* lone Co adatom on the Ag-alloyed Cu(100) surface, with Ag in 25% of top-layer sites: r2SCAN+rVV10 (remark: the added element's arrangement is assumed) distance to the nearest Cu atom (at its lowest site) 2.35 Å, height above the clean surface's outermost atom (at its lowest site) 1.39 Å, Bader charge (at its lowest site) 0.17 e, magnitude of its Hirshfeld spin moment (at its lowest site) 2.14 μB